Simulation summary

FeCo4Ga5 (P4/mmm) / r2SCAN meta-GGA (remark: doubtful) / theoretical E_gap: 0.00 eV
TlPbI₂Br (#47), external pressure of 2 GPa / WC / theoretical E_gap: 0.50 eV
Pb₃Si₆C (#44) / DFT (PBEsol) / theoretical E_gap: 0.00 eV
Zn₂SnPbAs₄ (#40) / MS-PBEl / theoretical E_gap: 0.00 eV